Calculated properties

The reaction MoO2Cl2 → MoO2Cl* + Cl* at a full inhibitor layer of iodoethane (bound by EtI → C2H5* + I*; 1.7 per nm²), less one molecule per cell, on pristine TiN(100) (cell footprint 1.78 nm²) was studied in r2SCAN+rVV10 (remark: an unconfirmed saddle; its electronic state is in doubt), where its partial charge of the reacting Ti atom at the transition state from Bader analysis equals 1.87 e, its partial charge of the reacting Mo atom at the transition state from Bader analysis equals 1.73 e and its partial charge of the reacting Cl atom at the transition state from Bader analysis equals -0.69 e.